First-principles data

a free-standing (110) film of 8 cation layers cut from polar orthorhombic (Pca21) Hf0.5Zr0.5O2, polar axis c, Hf and Zr in alternate planes, 1×2 cell, bare by one-shot HSE06 on r2SCAN+rVV10 orbitals and geometries (remark: not checked against measurements; the k-mesh can miss a band edge) → electron affinity from the bulk CBM, averaged over both surfaces 1.07 eV
isolated slab with 6 metal-atom layers built from bulk P42/nmc ZrO₂ in the (001) orientation, indexed with a = 3.6 Å, b = 3.6 Å, c = 5.2 Å, 2 × (O → NH) per 26 Å² on each surface by r2SCAN+rVV10 (remark: not checked against measurements; sensitive to the arrangement of H; the k-mesh can miss a band edge) → electron affinity from the bulk CBM, averaged over both surfaces 1.58 eV
a free-standing (011) film of 5 cation layers cut from non-polar orthorhombic (Pbcn) HfO2, indexed on a 4.9 × 5.7 × 5.2 Å cell, bare by HSE06 on r2SCAN+rVV10 geometries (remark: not checked against measurements; it may have no barrier to the lower form; only metastable; the k-mesh can miss a band edge) → electron affinity from the bulk CBM, averaged over both surfaces 1.08 eV